Calculated properties

W (110), bare, MoOCl4 adsorbed on a full inhibitor layer of ethanol (bound by EtOH → C2H5O* + ½ H2; 6.7 per nm²), 1.48 nm² cell | rev-vdW-DF2//r²SCAN+rVV10 (remark: not checked against measurements; the adsorbed precursor is ionized, so this holds only at about one per cell) | molecular adsorption energy (negative if bound) -1.91 eV
cubic Y2O3, Bi incorporated on the Y sublattice, on the 8a site with 6 O neighbours at a mean 2.28 Å | DD-RSH-CAM (remark: spin-orbit coupling matters here, and is left out; the host's gap may be too wide) | transition level above valence band (+2/0) 2.92 eV | transition level below conduction band (+2/0) 4.16 eV | transition level above valence band (0/-2) 5.68 eV | transition level below conduction band (0/-2) 1.41 eV
HfO2/SiO2 on Si(110), O atom (bonded to 1 Si at 1.62 Å and 1 Hf at 2.03 Å with an angle of 124°; 2.9 Å from the defect's centre; 0.8 Å into the amorphous HfO2 from the SiO2/HfO2 interface nearest the channel's upper face) at an O vacancy (charge 0; 1.6 Å into the amorphous SiO2 from the SiO2/HfO2 interface nearest the channel's upper face) in a stack | HSE06 ΔSCF (remark: atoms' shifts narrowly missed their lab check; one small model of the interface) | core-level O 1s binding-energy shift (relative to the same atom without the defect) 0.10 eV
the aqueous cleavage of the Si-O bond of Si(CH3)2-O in the ring Si(CH3)2O(SiH2O)2 (a cluster model of a low-k organosilicate) by F⁻, 3 further explicit waters, etchant at 1 mol/L, associative path | ωB97M-V/C-PCM//B3LYP-D4 (remark: this method missed its lab check) | Gibbs energy of the reactant complex relative to the separated reactants (25 °C) 43.2 kJ/mol | Gibbs energy of the first transition state relative to the separated reactants (Si-F forms, 25 °C) 61.7 kJ/mol | Gibbs energy of the intermediate relative to the separated reactants (adduct, 25 °C) 55.1 kJ/mol | Gibbs energy of the second transition state relative to the separated reactants (Si-O breaks, 25 °C) 62.4 kJ/mol | Gibbs energy of the product complex relative to the separated reactants (25 °C) 37.9 kJ/mol
interstitial O in amorphous In-Ga-Zn oxide (In:Ga:Zn = 1:3:2), at a site where it rests at charge 0 as a peroxide ion, with O bonded to Ga at 1.89 Å, In at 2.13 Å, and O bonded to Ga at 1.93 Å, In at 2.55 Å, Fermi level at the conduction band minimum, against ½O2 | HSE06 (relaxed in HSE06) (remark: a learned potential made the glass; not checked against measurements, and a related check on crystals missed; one site in one model) | formation energy (charge 0) 1.08 eV | formation energy (charge -1) 0.36 eV | formation energy (charge -2) -1.39 eV
polar Pca2₁ phase of Hf0.5Zr0.5O2 with 6.25 cat.% Ba and compensating vacancies on 3.12% of O sites, (001) film at +2% biaxial strain, one quasi-random Hf15Zr15Ba2O62 cell | r²SCAN+rVV10 | mean Bader charge of Ba 1.54 e | mean Bader charge of Hf 2.72 e | mean Bader charge of Zr 2.68 e | mean Bader charge of O -1.36 e
the reaction Mo(acac)3(g) + 3/2 Si2H6(g) → Mo(s) + 3 SiH3OC(CH3)(CHC(CH3)(O))(g), acac: acetylacetonate | ωB97M(2) with measured sublimation enthalpies (remark: the same calculation in ωB97M-V missed its lab check) | reaction enthalpy at 298 K -0.65 eV
amorphous Si3N4 with 4.3 NH2 and 4.3 NH per 100 Å² of surface, reaction [CO2]H* + RuO4 → [CO2]ORuO2(OH)* at a full inhibitor layer of HCOOH (bound by HCOOH + NH2* → CHO2* + NH3; 4.3 per nm²), less one molecule per cell,, 1.16 nm² cell, gas at 10 Pa | transition-state theory on HSE06-D3(BJ)//r²SCAN+rVV10 (remark: not checked against measurements; its edge-sharing tetrahedra may be unusually reactive; one patch of a glass that a learned potential made; the slab has a lower form; with estimated vibrations) | log10 of the net rate per site in s⁻¹, ignoring competing reactions (150 °C) -0.8 | log10 of the net rate per site in s⁻¹, ignoring competing reactions (250 °C) -0.6 | log10 of the net rate per site in s⁻¹, ignoring competing reactions (350 °C) -0.4
H3PO4-assisted hydrolysis of the Si–N bond of SiF-NH at a corner of the Si4(NH)6 cage (silicon nitride cluster model, other corners H-terminated) in aqueous solution, 3 further explicit waters, etchant at 1 mol/L, associative path | ωB97M-V/C-PCM//B3LYP-D4 (remark: this method missed its lab check; the change with temperature is unreliable; ωB97M-V's Si-N barriers are far below those from measured etch rates) | log10 of the Eyring rate per bond in s⁻¹ (80 °C, 1 mol/L of etchant) 6.4 | log10 of the Eyring rate per bond in s⁻¹ (160 °C, 1 mol/L of etchant) 6.0
CH3CCH/γ-TiAl(110) (Al-terminated) | r²SCAN+rVV10//rev-vdW-DF2 (remark: the same calculation in rev-vdW-DF2 missed its lab check on binding energies; the slab's lower magnetic state isn't used) | harmonic free energy of adsorption at 10 Pa (200 °C) -1.34 eV | harmonic free energy of adsorption at 10 Pa (300 °C) -1.07 eV | harmonic free energy of adsorption at 10 Pa (400 °C) -0.80 eV
gaseous [GaH3]2, name: gallium trihydride dimer | ωB97X-D3(BJ) | Hirshfeld charge on each Ga atom 0.31 e | least positive Hirshfeld charge on one H atom -0.11 e | most positive Hirshfeld charge on one H atom -0.09 e
the gas-phase dissociation HfHF → HfF + H | ωB97M-V//ωB97X-D3(BJ) (remark: not checked against measurements; spin-contaminated) | bond dissociation energy at 0 K 2.64 eV
gaseous MoO(BCl2O)Cl3 | ωB97X-D3(BJ) | dipole moment 0.29 D
clean Cu(111) compared with amorphous Ta2O5 with an OH density of 4.7 nm⁻², initial uptake of HfCl4 with no inhibitor, precursor at 10 Pa | transition-state theory on rev-vdW-DF2//r²SCAN+rVV10 (no better than guessing on published processes) (remark: this method missed its lab check on sticking probabilities; first steps on ideal surfaces, not a film's selectivity; one patch of a glass that a learned potential made; the limits are for a further step that takes 1 s or no time; the slab has a lower form; this approach missed its lab check on selectivity; uptake on Ta2O5 may be too high) | lower limit of log10 of the uptake rate on Cu(111) over that on Ta2O5 (150 °C) -8.8 | lower limit of log10 of the uptake rate on Cu(111) over that on Ta2O5 (250 °C) -10.2 | lower limit of log10 of the uptake rate on Cu(111) over that on Ta2O5 (350 °C) -11.1 | upper limit of log10 of the uptake rate on Cu(111) over that on Ta2O5 (150 °C) 0.0 | upper limit of log10 of the uptake rate on Cu(111) over that on Ta2O5 (250 °C) 0.0 | upper limit of log10 of the uptake rate on Cu(111) over that on Ta2O5 (350 °C) -0.1
Al(Me-amd)(CH3) adsorbed on Al-terminated θ-CuAl2(001) precovered with 8.2 N per nm², 1.46 nm² cell, Me-amd: N,N'-dimethylacetamidinate | rev-vdW-DF2 (remark: the surface itself rearranges; the search may have missed a lower arrangement of the layer; may include a further rebuilding of the surface) | C-C bond length within the adsorbate 1.54 Å
Ga2O3 (amorphous), Ga atom (neighbours O at 1.87, 1.89, 1.92, 1.97 and 1.99 Å; nearest metal Ga at 2.90 Å; 4.7 Å from the defect) at an O vacancy (charge +1; the missing O was bonded to 3 Ga; nearest metals Ga at 1.7 Å, Ga at 2.1 Å, Ga at 2.4 Å, Ga at 3.2 Å and Ga at 3.4 Å) | HSE06 on r²SCAN geometries (remark: not checked against measurements; a learned potential made the glass; this method's Ga and In couplings were 30 to 70% too small in two measured radicals; the isotropic part lacks core polarization; this form is never the stable one in HSE06) | isotropic ⁶⁹Ga hyperfine coupling 138 MHz | principal ⁶⁹Ga hyperfine value (smallest in size) 133 MHz | principal ⁶⁹Ga hyperfine value (middle in size) 134 MHz | principal ⁶⁹Ga hyperfine value (largest in size) 146 MHz
otherwise H-covered Si(001)-2×1, reaction SiH2CH3* + H* → SiH2* + CH4(g) (elimination from an adsorbed fragment; the group's CH3 leaves with the other site's H) at neighbouring atoms of two dimers in one row (Si-SiH2CH3 and Si-H), 2.36 nm² cell | transition-state theory on RPBE//r²SCAN+rVV10 (remark: not checked against measurements) | log10 of the rate constant of crossing the barrier in s⁻¹ (400 °C) -9.0 | log10 of the rate constant of crossing the barrier in s⁻¹ (600 °C) -4.1 | log10 of the rate constant of crossing the barrier in s⁻¹ (800 °C) -0.9 | log10 of the rate constant of crossing the barrier in s⁻¹ (1000 °C) 1.2
GaAs (No. 216), (111) intrinsic stacking fault | PBEsol on r²SCAN geometries | step in an electron's potential energy across the fault (going towards the cation face) -0.004 eV
AlMe2Cl adsorbed on α-quartz SiO2(0001) with 9.7 geminal silanols per nm², coverage 0.70 per nm², intact | RPBE-D3//r²SCAN+rVV10 (remark: the same calculation in r2SCAN+rVV10 missed its lab check) | adsorption energy (against half a free [AlMe2Cl]2 molecule) -0.41 eV
CH3NH2* ⟶ CH3NH* + H* at the Si-terminated (011) facet of RhSi (MnP structure type, lattice constants b < a < c) | RPBE//rev-vdW-DF2 (remark: not checked against measurements) | reaction energy (each species adsorbed separately) 0.00 eV
surface step RhCl(CO)2* + O* → RhCl(CO)* + CO2* on the (111) face of rhodium | RPBE//rev-vdW-DF2 (remark: the saddle is only one stage's, and another may be higher; a lower path, on which other bonds change too, may exist; DFT didn't follow the whole path) | activation barrier from the separately adsorbed reactants 1.54 eV
CF4 on the bare NiAl(110) surface, coverage 1.08 per nm², intact | r²SCAN+rVV10 | deformation energy of the surface 0.00 eV | deformation energy of the adsorbate 0.00 eV | interaction energy of the deformed adsorbate and surface -0.18 eV | nonlocal dispersion term of the adsorption energy -0.13 eV | zero-point energy change on adsorption 0.01 eV | highest harmonic wavenumber of the adsorbate 1242 cm-1
ZrN (Fm-3m), Cl trapped at a vacancy of N, Cl next to 6 Zr and 12 N, including the vacancy's formation, Cl taken from Cl2 gas, removed N referred to the pure element | r2SCAN (remark: not checked against measurements) | solution energy (without zero-point energy) 4.29 eV | solution energy (with zero-point energy) 4.33 eV
one He atom on free-standing monolayer h-BN with a six-atom hole (one ring) whose 6 rim atoms each carry one H, at the transition state for passing through | r²SCAN+rVV10 | deformation energy of the sheet 0.16 eV | net spin moment 0.00 μB